According to r2SCAN, V₂Mn₃Ge₂ in No. 160 has a minimum manganese–germanium bond distance d_min of 2.51 Å and a minimum vanadium–manganese bond distance d_min of 2.51 Å.

At the r2SCAN level, GdGaF6 in R-3 shows a minimum gallium–fluorine bond distance d_min of 1.89 Å and a minimum gadolinium–fluorine bond distance d_min of 2.23 Å.